DFT results

formula, space group, case, functional, remark, result
GaC4N2H4Cl3, C2/c, electrons, r²SCAN + spin-orbit coupling, -, Seebeck coefficient α for a doping density of 1e+18/cm³ at 600 K -738 μV/K; Seebeck coefficient α for a doping density of 1e+19/cm³ at 600 K -540 μV/K; Seebeck coefficient α for a doping density of 1e+20/cm³ at 600 K -341 μV/K; Seebeck coefficient α for a doping density of 1e+21/cm³ at 600 K -141 μV/K
NaEr(PO4)F, #12, conduction-band electrons, r²SCAN + spin-orbit coupling, -, Seebeck coefficient α for a doping density of 1e+18/cm³ at 600 K -494 μV/K; Seebeck coefficient α for a doping density of 1e+19/cm³ at 600 K -298 μV/K; Seebeck coefficient α for a doping density of 1e+20/cm³ at 600 K -125 μV/K
CsSmS2, #166, conduction-band electrons, DFT-HSE06, -, Seebeck coefficient α for a doping density of 1e+18/cm³ at 600 K -605 μV/K; Seebeck coefficient α for a doping density of 1e+19/cm³ at 600 K -407 μV/K; Seebeck coefficient α for a doping density of 1e+20/cm³ at 600 K -216 μV/K; Seebeck coefficient α for a doping density of 1e+21/cm³ at 600 K -70 μV/K
TiSnO4, #65, conduction-band electrons, HSE06 + spin-orbit coupling, -, Seebeck coefficient α for a doping density of 1e+18/cm³ at 600 K -535 μV/K; Seebeck coefficient α for a doping density of 1e+19/cm³ at 600 K -339 μV/K; Seebeck coefficient α for a doping density of 1e+20/cm³ at 600 K -159 μV/K; Seebeck coefficient α for a doping density of 1e+21/cm³ at 600 K -53 μV/K
8H-SiC, -, conduction-band electrons, r²SCAN + spin-orbit coupling, -, Seebeck coefficient α for a doping density of 1e+18/cm³ at 600 K -579 μV/K; Seebeck coefficient α for a doping density of 1e+19/cm³ at 600 K -382 μV/K; Seebeck coefficient α for a doping density of 1e+20/cm³ at 600 K -197 μV/K; Seebeck coefficient α for a doping density of 1e+21/cm³ at 600 K -59 μV/K
LiBaAs, #187, mobile holes (h⁺), HSE06 + spin-orbit coupling, -, Seebeck coefficient α for a doping density of 1e+18/cm³ at 600 K 548 μV/K; Seebeck coefficient α for a doping density of 1e+19/cm³ at 600 K 353 μV/K; Seebeck coefficient α for a doping density of 1e+20/cm³ at 600 K 181 μV/K; Seebeck coefficient α for a doping density of 1e+21/cm³ at 600 K 74 μV/K
MoSBr, #216, conduction-band electrons, HSE06 + spin-orbit coupling, -, Seebeck coefficient α for a doping density of 1e+18/cm³ at 600 K -638 μV/K; Seebeck coefficient α for a doping density of 1e+19/cm³ at 600 K -440 μV/K; Seebeck coefficient α for a doping density of 1e+20/cm³ at 600 K -246 μV/K; Seebeck coefficient α for a doping density of 1e+21/cm³ at 600 K -83 μV/K
antimonselite (Sb2Se3), -, mobile holes (h⁺), HSE06 + spin-orbit coupling, -, Seebeck coefficient α for a doping density of 1e+18/cm³ at 600 K 655 μV/K; Seebeck coefficient α for a doping density of 1e+19/cm³ at 600 K 457 μV/K; Seebeck coefficient α for a doping density of 1e+20/cm³ at 600 K 260 μV/K; Seebeck coefficient α for a doping density of 1e+21/cm³ at 600 K 93 μV/K
RbErO2, #166, mobile holes (h⁺), r²SCAN + spin-orbit coupling, -, Seebeck coefficient α for a doping density of 1e+18/cm³ at 600 K 838 μV/K; Seebeck coefficient α for a doping density of 1e+19/cm³ at 600 K 640 μV/K; Seebeck coefficient α for a doping density of 1e+20/cm³ at 600 K 443 μV/K; Seebeck coefficient α for a doping density of 1e+21/cm³ at 600 K 251 μV/K
SrHI, #129, mobile holes (h⁺), HSE06 + spin-orbit coupling, -, Seebeck coefficient α for a doping density of 1e+18/cm³ at 600 K 551 μV/K; Seebeck coefficient α for a doping density of 1e+19/cm³ at 600 K 354 μV/K; Seebeck coefficient α for a doping density of 1e+20/cm³ at 600 K 173 μV/K; Seebeck coefficient α for a doping density of 1e+21/cm³ at 600 K 62 μV/K
antarcticite (CaCl2·6H2O), -, mobile holes (h⁺), HSE06 + spin-orbit coupling, -, Seebeck coefficient α for a doping density of 1e+18/cm³ at 600 K 766 μV/K; Seebeck coefficient α for a doping density of 1e+19/cm³ at 600 K 567 μV/K; Seebeck coefficient α for a doping density of 1e+20/cm³ at 600 K 369 μV/K; Seebeck coefficient α for a doping density of 1e+21/cm³ at 600 K 172 μV/K
orthorhombic Y2TiO5, #62, mobile holes (h⁺), HSE06 + spin-orbit coupling, -, Seebeck coefficient α for a doping density of 1e+18/cm³ at 600 K 746 μV/K; Seebeck coefficient α for a doping density of 1e+19/cm³ at 600 K 548 μV/K; Seebeck coefficient α for a doping density of 1e+20/cm³ at 600 K 349 μV/K; Seebeck coefficient α for a doping density of 1e+21/cm³ at 600 K 149 μV/K
C14H8Li2O4, #14, mobile holes (h⁺), HSE06 + spin-orbit coupling, "The holes are so heavy that they may hop rather than move in bands, which the calculation assumes", Seebeck coefficient α for a doping density of 1e+18/cm³ at 600 K 748 μV/K; Seebeck coefficient α for a doping density of 1e+19/cm³ at 600 K 550 μV/K; Seebeck coefficient α for a doping density of 1e+20/cm³ at 600 K 351 μV/K; Seebeck coefficient α for a doping density of 1e+21/cm³ at 600 K 148 μV/K
AgSc(CO3)2, #15, mobile holes (h⁺), r²SCAN + spin-orbit coupling, "The holes are so heavy that they may hop rather than move in bands, which the calculation assumes", Seebeck coefficient α for a doping density of 1e+18/cm³ at 600 K 829 μV/K; Seebeck coefficient α for a doping density of 1e+19/cm³ at 600 K 630 μV/K; Seebeck coefficient α for a doping density of 1e+20/cm³ at 600 K 432 μV/K; Seebeck coefficient α for a doping density of 1e+21/cm³ at 600 K 231 μV/K
AgCuHgGeS4, #82, mobile holes (h⁺), HSE06 + spin-orbit coupling, -, Seebeck coefficient α for a doping density of 1e+18/cm³ at 600 K 692 μV/K; Seebeck coefficient α for a doping density of 1e+19/cm³ at 600 K 494 μV/K; Seebeck coefficient α for a doping density of 1e+20/cm³ at 600 K 300 μV/K; Seebeck coefficient α for a doping density of 1e+21/cm³ at 600 K 130 μV/K
C2H3CuN4, #14, conduction-band electrons, HSE06 + spin-orbit coupling, -, Seebeck coefficient α for a doping density of 1e+18/cm³ at 600 K -679 μV/K; Seebeck coefficient α for a doping density of 1e+19/cm³ at 600 K -480 μV/K; Seebeck coefficient α for a doping density of 1e+20/cm³ at 600 K -284 μV/K; Seebeck coefficient α for a doping density of 1e+21/cm³ at 600 K -101 μV/K
CaRh2Si2, #139, mobile holes (h⁺), HSE06 + spin-orbit coupling, -, Seebeck coefficient α for a doping density of 1e+18/cm³ at 600 K 2 μV/K; Seebeck coefficient α for a doping density of 1e+19/cm³ at 600 K 2 μV/K; Seebeck coefficient α for a doping density of 1e+20/cm³ at 600 K 2 μV/K; Seebeck coefficient α for a doping density of 1e+21/cm³ at 600 K 1 μV/K
K2CdPb, #63, conduction-band electrons, HSE06 + spin-orbit coupling, -, Seebeck coefficient α for a doping density of 1e+18/cm³ at 600 K -122 μV/K; Seebeck coefficient α for a doping density of 1e+19/cm³ at 600 K -292 μV/K; Seebeck coefficient α for a doping density of 1e+20/cm³ at 600 K -203 μV/K; Seebeck coefficient α for a doping density of 1e+21/cm³ at 600 K -69 μV/K
rock-salt MgS, -, mobile holes (h⁺), HSE06 + spin-orbit coupling, -, Seebeck coefficient α for a doping density of 1e+18/cm³ at 600 K 732 μV/K; Seebeck coefficient α for a doping density of 1e+19/cm³ at 600 K 534 μV/K; Seebeck coefficient α for a doping density of 1e+20/cm³ at 600 K 338 μV/K; Seebeck coefficient α for a doping density of 1e+21/cm³ at 600 K 159 μV/K
Al11O15N, #1, mobile holes (h⁺), HSE06 + spin-orbit coupling, -, Seebeck coefficient α for a doping density of 1e+18/cm³ at 600 K 748 μV/K; Seebeck coefficient α for a doping density of 1e+19/cm³ at 600 K 550 μV/K; Seebeck coefficient α for a doping density of 1e+20/cm³ at 600 K 351 μV/K; Seebeck coefficient α for a doping density of 1e+21/cm³ at 600 K 151 μV/K
Ca5Ga6O14, Cmc21, electrons, HSE06 + spin-orbit coupling, -, Seebeck coefficient α for a doping density of 1e+18/cm³ at 600 K -464 μV/K; Seebeck coefficient α for a doping density of 1e+19/cm³ at 600 K -269 μV/K; Seebeck coefficient α for a doping density of 1e+20/cm³ at 600 K -104 μV/K
Sc2Rh5SiB2, #127, conduction-band electrons, HSE06 + spin-orbit coupling, -, Seebeck coefficient α for a doping density of 1e+18/cm³ at 600 K -18 μV/K; Seebeck coefficient α for a doping density of 1e+19/cm³ at 600 K -18 μV/K; Seebeck coefficient α for a doping density of 1e+20/cm³ at 600 K -17 μV/K; Seebeck coefficient α for a doping density of 1e+21/cm³ at 600 K -11 μV/K
ordered Ba0.75Sr0.25TiO3, #107, mobile holes (h⁺), r²SCAN + spin-orbit coupling, -, Seebeck coefficient α for a doping density of 1e+18/cm³ at 600 K 717 μV/K; Seebeck coefficient α for a doping density of 1e+19/cm³ at 600 K 519 μV/K; Seebeck coefficient α for a doping density of 1e+20/cm³ at 600 K 322 μV/K; Seebeck coefficient α for a doping density of 1e+21/cm³ at 600 K 136 μV/K
pyrite-type PtAs2, -, conduction-band electrons, r²SCAN + spin-orbit coupling, "The undoped crystal's own electrons and holes change the coefficient by 10 μV/K or more up to 10¹⁸ per cm³ at 600 K and up to 10¹⁹ at 900 K, and the second set's often at heavier doping and lower temperature too. Those values hang on the gap, and on giving electrons and holes the same relaxation time. r2SCAN usually makes a gap too narrow. HSE06 gives these bands a gap of 0.64 eV", Seebeck coefficient α for a doping density of 1e+18/cm³ at 600 K -178 μV/K; Seebeck coefficient α for a doping density of 1e+19/cm³ at 600 K -265 μV/K; Seebeck coefficient α for a doping density of 1e+20/cm³ at 600 K -125 μV/K; Seebeck coefficient α for a doping density of 1e+21/cm³ at 600 K -73 μV/K
SrMgSn, #62, conduction-band electrons, r²SCAN + spin-orbit coupling, "The undoped crystal's own electrons and holes change the coefficient by 10 μV/K or more up to 10²⁰ per cm³ at 300 K, up to 10²⁰ at 600 K and up to 10²⁰ at 900 K, and the second set's often at heavier doping and lower temperature too. Those values hang on the overlap, and on giving electrons and holes the same relaxation time. r2SCAN can close a real gap. HSE06 gives these bands no gap", Seebeck coefficient α for a doping density of 1e+18/cm³ at 600 K -47 μV/K; Seebeck coefficient α for a doping density of 1e+19/cm³ at 600 K -62 μV/K; Seebeck coefficient α for a doping density of 1e+20/cm³ at 600 K -142 μV/K; Seebeck coefficient α for a doping density of 1e+21/cm³ at 600 K -80 μV/K
Ag3TaS4, #215, mobile holes (h⁺), HSE06 + spin-orbit coupling, -, Seebeck coefficient α for a doping density of 1e+18/cm³ at 600 K 685 μV/K; Seebeck coefficient α for a doping density of 1e+19/cm³ at 600 K 487 μV/K; Seebeck coefficient α for a doping density of 1e+20/cm³ at 600 K 295 μV/K; Seebeck coefficient α for a doping density of 1e+21/cm³ at 600 K 124 μV/K
BiMg2AlO6, #146, mobile holes (h⁺), r²SCAN + spin-orbit coupling, -, Seebeck coefficient α for a doping density of 1e+18/cm³ at 600 K 848 μV/K; Seebeck coefficient α for a doping density of 1e+19/cm³ at 600 K 650 μV/K; Seebeck coefficient α for a doping density of 1e+20/cm³ at 600 K 451 μV/K; Seebeck coefficient α for a doping density of 1e+21/cm³ at 600 K 256 μV/K
Ti2O(PO4)2, #2, conduction-band electrons, r²SCAN + spin-orbit coupling, "The electrons are so heavy that they may hop rather than move in bands, which the calculation assumes", Seebeck coefficient α for a doping density of 1e+18/cm³ at 600 K -862 μV/K; Seebeck coefficient α for a doping density of 1e+19/cm³ at 600 K -664 μV/K; Seebeck coefficient α for a doping density of 1e+20/cm³ at 600 K -466 μV/K; Seebeck coefficient α for a doping density of 1e+21/cm³ at 600 K -271 μV/K
ordered Sn0.25Ge0.5Si0.25, #122, mobile holes (h⁺), HSE06 + spin-orbit coupling, -, Seebeck coefficient α for a doping density of 1e+18/cm³ at 600 K 524 μV/K; Seebeck coefficient α for a doping density of 1e+19/cm³ at 600 K 330 μV/K; Seebeck coefficient α for a doping density of 1e+20/cm³ at 600 K 163 μV/K; Seebeck coefficient α for a doping density of 1e+21/cm³ at 600 K 60 μV/K
ErAgGe, #189, mobile holes (h⁺), DFT-HSE06, -, Seebeck coefficient α for a doping density of 1e+18/cm³ at 600 K -18 μV/K; Seebeck coefficient α for a doping density of 1e+19/cm³ at 600 K -17 μV/K; Seebeck coefficient α for a doping density of 1e+20/cm³ at 600 K -9 μV/K; Seebeck coefficient α for a doping density of 1e+21/cm³ at 600 K 45 μV/K
tetragonal Sr2MgWO6, -, mobile holes (h⁺), r²SCAN + spin-orbit coupling, -, Seebeck coefficient α for a doping density of 1e+18/cm³ at 600 K 813 μV/K; Seebeck coefficient α for a doping density of 1e+19/cm³ at 600 K 615 μV/K; Seebeck coefficient α for a doping density of 1e+20/cm³ at 600 K 417 μV/K; Seebeck coefficient α for a doping density of 1e+21/cm³ at 600 K 221 μV/K
ScAgGe, P-62m, holes, r²SCAN + spin-orbit coupling, "The undoped crystal's own electrons and holes change the coefficient by 10 μV/K or more up to 10²⁰ per cm³ at 300 K, up to 10²¹ at 600 K and up to 10²¹ at 900 K, and the second set's often at heavier doping and lower temperature too. Those values, of which some even have their sign reversed, hang on the overlap, and on giving electrons and holes the same relaxation time. r2SCAN can close a real gap. HSE06 gives these bands no gap", Seebeck coefficient α for a doping density of 1e+18/cm³ at 600 K -3 μV/K; Seebeck coefficient α for a doping density of 1e+19/cm³ at 600 K -2 μV/K; Seebeck coefficient α for a doping density of 1e+20/cm³ at 600 K 2 μV/K; Seebeck coefficient α for a doping density of 1e+21/cm³ at 600 K 50 μV/K